First-principles data

We ran MN15 on chalcopyrite magnesium silicon phosphide and found that its calculated energy gap is 3.18 eV. When it is measured, the band gap is 2.03 eV (chalcopyrite).
When Na2Fe2OTe2 in I4/mmm, no. 139 is calculated with GGA-PBEsol, the calculated energy gap is 0.00 eV.
We ran HSE06 on diamond-cubic Ge in Fd-3m (at 3 GPa) and found that its calculated energy gap is 0.92 eV.
We ran HSE06 on K2PtSe2 in Cmc2_1, no. 36 and found that its calculated energy gap is 2.14 eV.